ScNi₅Si₂ (space group Immm, no. 71) / r2SCAN / maximum ρλ over the transport axes 21.1 ×10⁻¹⁶ Ω m²
Sn₂BiSb (space group R3̄m, no. 166) / r²SCAN+rVV10 / maximum ρλ over the transport axes 10.4 ×10⁻¹⁶ Ω m²
Ag₃Sn (space group I4/mmm, no. 139) / r2SCAN / maximum ρλ over the transport axes 12.8 ×10⁻¹⁶ Ω m²
Sr₄InSnN₂ (space group Amm2, no. 38) / r²SCAN+rVV10 / maximum ρλ over the transport axes 858 ×10⁻¹⁶ Ω m²